Compound	System	Theory	Remark	Result
CH₃C(CH₃)CH₃* → CH₃C(CH₂)CH₃* + H* on N/Ti-terminated TiN(100)	-	harmonic transition-state theory on RPBE//rev-vdW-DF2	a much lower path may exist	log10 of the forward rate constant in s⁻¹ at 200 °C 3.6; log10 of the forward rate constant in s⁻¹ at 300 °C 5.5; log10 of the forward rate constant in s⁻¹ at 400 °C 6.9; log10 of the backward rate constant in site⁻¹ s⁻¹ at 300 °C and unit coverages 8.6
the reaction Rh(MeCp)(chd)* → Rh(cyclo[C(CH2)CHCHCHCH])(chd)* + H* on Rh(111)	chd: 1,3-cyclohexadiene	harmonic transition-state theory on rev-vdW-DF2	this method missed its lab check on barriers	log10 of the forward rate constant in s⁻¹ at 200 °C 10.3; log10 of the forward rate constant in s⁻¹ at 300 °C 10.7; log10 of the forward rate constant in s⁻¹ at 400 °C 11.1; log10 of the backward rate constant in site⁻¹ s⁻¹ at 300 °C and unit coverages -8.1; log10 of the reactive uptake coefficient per gas-surface collision at T = 300 °C 0.0
the reaction CH3CHC(O)CHCHCHCH* + O* → CH2CHC(O)CHCHCHCH* + OH* on Ni(111)	-	harmonic transition-state theory on RPBE//rev-vdW-DF2	close to its periodic image, so may depend on the cell's size	log10 of the forward reaction rate per site in s⁻¹ at unit coverages and 200 °C 1.8; log10 of the forward reaction rate per site in s⁻¹ at unit coverages and 300 °C 3.7; log10 of the forward reaction rate per site in s⁻¹ at unit coverages and 400 °C 5.1; log10 of the backward rate constant in site⁻¹ s⁻¹ at 300 °C and unit coverages 5.2
H-transfer step from adsorbed CH₃CH to the Pt(111) surface, CH₃CH* → CH₃C* + H*	-	harmonic transition-state theory on rev-vdW-DF2	this method missed its lab check on barriers	log10 of the forward rate constant in s⁻¹ at 200 °C 11.5; log10 of the forward rate constant in s⁻¹ at 300 °C 11.7; log10 of the forward rate constant in s⁻¹ at 400 °C 11.9; log10 of the backward rate constant in site⁻¹ s⁻¹ at 300 °C and unit coverages 3.4
P(CH₃)₃(ads) → P(CH₃)₂(ads) + CH₃(ads) on Al-terminated theta-CuAl₂(001)	-	harmonic transition-state theory on rev-vdW-DF2	this method missed its lab check on barriers	log10 of the forward rate constant in s⁻¹ at 200 °C -3.1; log10 of the forward rate constant in s⁻¹ at 300 °C -0.2; log10 of the forward rate constant in s⁻¹ at 400 °C 1.8; log10 of the backward rate constant in site⁻¹ s⁻¹ at 300 °C and unit coverages -3.1; log10 of the reactive uptake coefficient per gas-surface collision at T = 300 °C -6.6
MoSi₂(10-11) surface reaction CH₂C(CH)N* → CH₂C(C)N* + H* (hexagonal crystal structure, Si-terminated slab)	-	harmonic transition-state theory on RPBE//rev-vdW-DF2	the surface itself rearranges; the barrier may be far too high, as the path may not begin at the reactant's lowest pose	log10 of the forward rate constant in s⁻¹ at 200 °C 3.8; log10 of the forward rate constant in s⁻¹ at 300 °C 5.4; log10 of the forward rate constant in s⁻¹ at 400 °C 6.6; log10 of the backward rate constant in site⁻¹ s⁻¹ at 300 °C and unit coverages 7.7
reaction cyclo[CH(Si)CHCHCHCH]* → (Cp)* + Si* on Si-terminated MnP-type RhSi(011) (axes b < a < c)	-	harmonic transition-state theory on r2SCAN+rVV10//rev-vdW-DF2	the same calculation in rev-vdW-DF2 missed its lab check on barriers	log10 of the forward rate constant in s⁻¹ at 200 °C 9.0; log10 of the forward rate constant in s⁻¹ at 300 °C 9.8; log10 of the forward rate constant in s⁻¹ at 400 °C 10.4; log10 of the backward rate constant in site⁻¹ s⁻¹ at 300 °C and unit coverages 8.4
the reaction chain-C6* → 2 CCC* on Ru(0001)	chain-C6: a chain of bare carbon atoms	harmonic transition-state theory on r2SCAN+rVV10//rev-vdW-DF2	the same calculation in rev-vdW-DF2 missed its lab check on barriers	log10 of the forward rate constant in s⁻¹ at 200 °C -1.5; log10 of the forward rate constant in s⁻¹ at 300 °C 0.9; log10 of the forward rate constant in s⁻¹ at 400 °C 2.5; log10 of the backward rate constant in site⁻¹ s⁻¹ at 300 °C and unit coverages -2.7
H-transfer step from adsorbed CHOH to the Mo(111) surface, CHOH* → COH* + H*	-	harmonic transition-state theory on r2SCAN+rVV10//rev-vdW-DF2	the same calculation in rev-vdW-DF2 missed its lab check on barriers	log10 of the forward rate constant in s⁻¹ at 200 °C 10.8; log10 of the forward rate constant in s⁻¹ at 300 °C 11.2; log10 of the forward rate constant in s⁻¹ at 400 °C 11.5; log10 of the backward rate constant in site⁻¹ s⁻¹ at 300 °C and unit coverages 5.0
dissociation of adsorbed CHCHCHCCH into adsorbed CHCHCHC and CH on Ni/Si-terminated NiSi(010) (lattice parameters b < a < c)	-	harmonic transition-state theory on optB88-vdW//rev-vdW-DF2	the same calculation in rev-vdW-DF2 missed its lab check on barriers; the surface itself rearranges	log10 of the forward rate constant in s⁻¹ at 200 °C -1.9; log10 of the forward rate constant in s⁻¹ at 300 °C 0.6; log10 of the forward rate constant in s⁻¹ at 400 °C 2.4; log10 of the backward rate constant in site⁻¹ s⁻¹ at 300 °C and unit coverages -3.4
reaction CoCl* → Co* + Cl* on Co/Si-terminated CoSi(100) precovered with 15.4 Si per nm²	surface cell area 1.17 nm²	harmonic transition-state theory on rev-vdW-DF2	this method missed its lab check on clean surfaces' barriers; the surface itself rearranges; the layer rearranges into a higher form than its reference, and a lower one may exist	log10 of the forward rate constant in s⁻¹ at 200 °C 11.9; log10 of the forward rate constant in s⁻¹ at 300 °C 12.0; log10 of the forward rate constant in s⁻¹ at 400 °C 12.1; log10 of the backward rate constant in site⁻¹ s⁻¹ at 300 °C and unit coverages 1.2
Al(CH₃)I(ads) → AlI(ads) + CH₃(ads) on Al₃Ta(110) with Al termination	-	harmonic transition-state theory on rev-vdW-DF2	this method missed its lab check on barriers; the saddle has no imaginary mode on a rigid slab; the surface itself rearranges	log10 of the forward rate constant in s⁻¹ at 200 °C 3.6; log10 of the forward rate constant in s⁻¹ at 300 °C 5.1; log10 of the forward rate constant in s⁻¹ at 400 °C 6.1